At the a mean-field microkinetic model on optB88-vdW//rev-vdW-DF2 (worse than guessing on published processes) level, the Ru(C$_{6}$H$_{6}$)(chd)/purge/H$_{2}$/purge cycle for thermal Ru ALD on Ru(10$\bar{1}$5) (doses: 10 Pa for 2 s then 100 Pa for 10 s, with 5 s purges, chd: 1,3-cyclohexadiene) (remark: this model missed its lab check; every site acts as a step edge in the model; the precursor already loosens a ligand as it lands; the model has no sink for the precursor's carbon, so any that stays limits growth; self-limited growth, with solid C favoured) shows a net Ru GPC at 300 °C of 0.36 atoms/nm² and a net Ru GPC at 400 °C of 14 atoms/nm². At the a mean-field microkinetic model on optB88-vdW//rev-vdW-DF2 (worse than guessing on published processes) level, thermal ALD of RuSi on Ru/Si-terminated CsCl-type RuSi(110) from Ru(chd)(CO)3, then SiH4 (doses: 10 Pa for 2 s then 100 Pa for 10 s, with 5 s purges, chd: 1,3-cyclohexadiene) (remark: this model missed its lab check; growth from the precursor alone may be false; the model has no sink for the precursor's carbon, so any that stays limits growth; no growth of RuSi, with solid SiC favoured; that may be false, as this functional puts deposition too far uphill) shows a net Ru GPC at 100 °C of 0.00 atoms/nm², a net Si GPC at 100 °C of 0.00 atoms/nm², a net Ru GPC at 200 °C of 0.00 atoms/nm², a net Si GPC at 200 °C of 0.00 atoms/nm², a net Ru GPC at 300 °C of 0.058 atoms/nm² and a net Si GPC at 300 °C of 0.087 atoms/nm².